compound  symmetry  case  functional  remark  result  observed
BiPtTiO6  P212121  -  r2SCAN+rVV10  -  ΔH_f -1.7 eV/atom  -
Cs2Rb6AuTl6In5  R-3, #148  -  r2SCAN+rVV10  -  net spin moment 0.0 Bohr magnetons per atom  -
PtAu2CrO6  P2, #3  -  r2SCAN+U  -  cell volume per atom 12 Å³ per atom  -
Pd6CuCd5  Immm, #71  -  r2SCAN  -  shear elastic modulus 44 GPa; modulus of elasticity 120 GPa  -
Ta3Te  C2/m, #12  -  the RPA on formation and cohesion (on r2SCAN's orbitals)  -  energy of formation from the elements within the RPA -0.12 eV/atom; RPA atomization energy per atom 6.72 eV/atom  -
ZrTi2Nb2N5  R-3m  -  r2SCAN  -  shear elastic modulus 166 GPa; modulus of elasticity 421 GPa  -
Ca4TiSi4O14·5H2O  P1, #1  -  r2SCAN+rVV10  -  ΔH_f -2.4 eV/atom  -
FeIn2SiSe6  P1, #1  -  r2SCAN+rVV10  -  net spin moment 0.0 Bohr magnetons per atom  -
SiS2  P21/c, #14  -  vdW-DF-cx  -  ρ_calc 2.26 g/cm3; energy above the convex hull of competing phases -416 meV per atom  SiS2 (orthorhombic, Ibam): density = 2.02 g/cm³
In2SnO5  P21/m, #11  -  r2SCAN+rVV10  -  ΔH_f -1.8 eV/atom  -
SrVO3F  Pnma  -  r2SCAN+rVV10  -  cell volume per atom 13 Å³ per atom  -
TiVAl4  P4/nmm, #129  -  r2SCAN  -  cell volume per atom 15 Å³ per atom  -
In2N  P-3m1  -  r2SCAN  the magnetic order is undecided  maximum atomic magnetic moment μ_max 0.45 μ_B; magnetic polarization J 0.00 T; spin polarization ratio at the Fermi energy (absolute value) 0.00 %; min(E_non-FM) − E_FM -1 meV per magnetic atom  -
TlFeO2  P21, #4  -  r2SCAN+U  -  ΔH_f -1.3 eV/atom  -
Bi2RuO5  C2/c  -  r2SCAN+rVV10  -  ΔH_f -1.2 eV/atom  -
Ga3MoO6  R-3  -  r2SCAN+U  -  net spin moment 0.0 Bohr magnetons per atom  -
NbFe2Rh3  P-62m  -  r2SCAN  -  ρ_calc 10.22 g/cm3; energy above the convex hull of competing phases 207 meV per atom; cohesion energy 5.53 eV/atom; density of states at the Fermi level 0.72 per eV per atom  -
LaMn2B6  Immm, #71  -  r2SCAN  -  cell volume per atom 10 Å³ per atom  -
Zr3Si  I-4  no spin  r2SCAN  -  ρ_calc 6.05 g/cm3; cohesion energy 6.01 eV/atom; density of states at the Fermi level 1.097 per eV per atom  -
CoGaAl2  Cm, #8  -  r2SCAN  -  ΔH_f -0.3 eV/atom  -
KFe2Se3  Cmcm, #63  -  r2SCAN+rVV10  -  cell volume per atom 25 Å³ per atom  -
SrCuS2O6  P21/c, #14  -  r2SCAN  -  calculated band gap 0.4 eV  -
BaAu2NbS4  P-1, #2  -  r2SCAN  -  ΔH_f -1.1 eV/atom  -
HfFeP  P-62m, #189  -  r2SCAN  -  ρ_calc 10.49 g/cm3; energy above the convex hull of competing phases -17 meV per atom; cohesion energy 5.78 eV/atom; density of states at the Fermi level 0.28 per eV per atom  -